LuSeF in P4/nmm by HSE06 -> calculated energy gap 1.96 eV
MgGa$_2$Te$_4$ in P$\bar{4}$2m by PBEsol -> calculated energy gap 0.66 eV